Simulation summary

[RPBE] CaHf3N4 [R-3m], (01-18)-oriented surface, slab: large: adsorption energy of H by RPBE = -0.36 eV
[RPBE] Ni3Ir [Pnma], (010)-oriented surface: adsorption energy of H by RPBE = -0.48 eV, adsorption energy of S by RPBE = -1.85 eV, adsorption energy of H less that of S by RPBE = 1.37 eV
[RPBE] Ag2HgSnTe2Se2 [C2], (100) surface (remark: relaxed again to a volume 11% larger than its try's): adsorption energy of H by RPBE = 0.62 eV
[RPBE] La2Pt4AlSi3 [P-4m2]: adsorption energy of H by RPBE = -0.47 eV
[RPBE] Pd7Ge [Fm-3m], (111)-oriented surface: adsorption energy of H by RPBE = -0.44 eV
[RPBE] LaCu2Zn9 [I4_1/amd], (110)-oriented surface, slab: large: adsorption energy of H by RPBE = -0.17 eV
[RPBE] ordered Hg0.5Zn0.5S [R3m], (11-20)-oriented surface (remark: relaxed again to a volume 11% larger than its try's): adsorption energy of H by RPBE = 0.64 eV
[RPBE] ordered Ta0.4Nb0.6 [I4/mmm], slab: large: adsorption energy of H by RPBE = -0.858 eV, adsorption energy of CO by RPBE = -2.22 eV, adsorption energy of H less that of CO by RPBE = 1.37 eV
[RPBE] Mg2RhIn5 [Cmcm], (001)-oriented surface: adsorption energy of H by RPBE = 0.48 eV, adsorption energy of OH by RPBE = -0.13 eV, adsorption energy of H less that of OH by RPBE = 0.62 eV
[RPBE] CuSn4S8 [F-43m], (111)-oriented surface: adsorption energy of H by RPBE = 0.12 eV
[RPBE] Ni2B [I4/mcm], (211)-oriented surface: adsorption energy of H by RPBE = -0.42 eV
[RPBE] TbPd2Ge [Pnma]: adsorption energy of H by RPBE = -0.297 eV